Simulation summary

1. B1 lead selenide: WC formation energy -0.54 eV atom⁻¹; vs observed: formation enthalpy -102.9 kJ/mol (298 K)
2. open-framework silicon (Si24), Va_Si⁰ center (site 1 of 3), 60-atom cell: GGA-PBEsol (remark: doubtful: the moment doesn't fit the electron count, so bands are partly filled on this k-mesh) computed E_LUMO − E_HOMO 0.000 eV
3. 3C-silicon carbide (110) surface, 6.2 Å film, hydrogen-capped: HSE06@PBE computed E_gap 3.43 eV; vs observed: bulk SiC (3C, F-43m): band gap 2.36 eV (approximate)
4. yttrium niobate (YNbO4) [P21], (001) face, 15.8 Å film: GGA-PBEsol mean nearest-neighbor separation 2.010 Å, distance between the top and bottom atomic planes of the slab 14.84 Å, minimum distance between any two atoms 1.917 Å
5. Nb2WCN2 [P3m1]: PET-OMAD-S (machine-learned potential) minimum optical phonon frequency ω_min at the Γ point (imaginary modes negative) 144.4 cm⁻¹
6. TiSi [Cmmm], (010) surface, 4.2 Å film: GGA-PBE mean nearest-neighbor separation 2.630 Å, distance between the top and bottom atomic planes of the slab 2.097 Å, minimum distance between any two atoms 2.618 Å
7. ilmenite-type lithium niobate [R-3], Va_Li⁰ center, 40-atom cell: GGA-PBEsol mean radial shift ⟨Δr⟩ of the defect's first neighbours (negative if inward) 0.088 Å, largest displacement magnitude among host-lattice atoms 0.141 Å
8. ScGaO3 [R32]: GGA-PBEsol (remark: doubtful: it includes the strain energy of another functional's geometry) formation energy -2.73 eV atom⁻¹
9. InAlO3 [R3]: GGA-PBEsol formation energy -2.23 eV atom⁻¹
10. AuIn (110) surface [P4/mmm], 10.7 Å film: r²SCAN work function φ 4.43 eV
11. Mo3AlC2 MAX phase: PET-MAD-S 1.6 (machine-learned potential) elastic stiffness c44 116.8 GPa, VRH Poisson's ratio 0.308
12. In6Al [C2/m]: PW91 density of electronic states g(E) within roughly 0.2 eV on either side of the Fermi level 0.455 states/eV per atom